Simulation summary

At the DFT-r2SCAN level, GaPt2MgSr [I-4m2] shows a K_0 of 90 GPa.
At the DFT-r2SCAN level, α-Zn3(PO4)2 [C2/c] shows a K_0 of 38 GPa.